Crystal & Symmetry & Functional & m$_e$* [m_0] \\
\hline
EuYSi2O7 & C2 & r2SCAN meta-GGA & 12.00 \\